CsRb$_{2}$Au$_{3}$Te$_{3}$ (space group R$\bar{3}$c) by r2SCAN+rVV10 → magnetic moment per atom 0.00 Bohr magnetons per atom
BiCuS$_{2}$ (space group R$\bar{3}$m) by r2SCAN → magnetic moment per atom 0.00 Bohr magnetons per atom
CsBrF (space group I4/mmm) by r2SCAN+rVV10 → magnetic moment per atom 0.00 Bohr magnetons per atom
HfMn6Ge6 (space group Immm) by r2SCAN → magnetic moment per atom 1.04 Bohr magnetons per atom